HISS predicts that an O vacancy with added S near the interface of amorphous Al2O3 on amorphous InGaZn4O7 (0.1 Å into the amorphous Al2O3 from interface 1) (remark: one site in one model; the defect moves or rebonds away from this site; its depth differs with its charge; the same calculation in HSE06 missed its lab check) has an E_t − E_v (+4/+2), a-InGaZn4O7 of 1.33 eV.